First-principles data

r2SCAN meta-GGA gives Hf2O3 (hafnium oxide) in C2/m a density of states within about 0.2 eV of the Fermi energy of 0.322 states/eV per atom, a polycrystalline shear modulus in the Voigt-Reuss-Hill approximation of 64.74 GPa, an E_Hill of 171.2 GPa, a Hill-averaged Poisson ratio of 0.322, a longitudinal wave velocity of the polycrystalline aggregate of 4.859 km/s and an isotropic aggregate VS of 2.488 km/s.
rMS-RPBEl predicts that TaMo2 in Fd-3m has a formation energy per atom of 0.1 eV atom⁻¹.
r2SCAN meta-GGA gives indium beta-alumina (InAl11O17) a softest optical mode frequency at q = 0 (negative if unstable) of 39.61 cm^-1, an average electronic part of the relative permittivity of 3.069, a static refractive index n(0) averaged over directions of 1.752 and a birefringence Δn (ne − no) of 0.017.
SevenNet-l3i5 (machine-learned potential) predicts that the Fe-Al-Sn compound Fe2Al3Sn in Fd-3m (remark: without LO-TO splitting) has a highest Γ-point phonon frequency of 345 cm^-1.
HSEsol predicts that the Ta-Nb-Fe compound TaNbFe in Fmmm has a density of states within about 0.2 eV of the Fermi energy of 0.557 states/eV per atom.
vdW-DF predicts that HfSn2SSe5 in P3m1 (+1.5% uniaxial strain parallel to [1-100]) has a hole conductivity effective mass (directional harmonic mean) of 0.613 m₀.
HSE06 hybrid DFT predicts that the Fe-Co-Ni compound FeCoNi14 in Amm2 has a net magnetization of 1.0 μB/atom.
PET-OMAD-S (machine-learned potential) predicts that the Ta-Ti compound Ta4Ti5 in I4/mmm (remark: without LO-TO splitting) has a highest Γ-point phonon frequency of 218 cm^-1.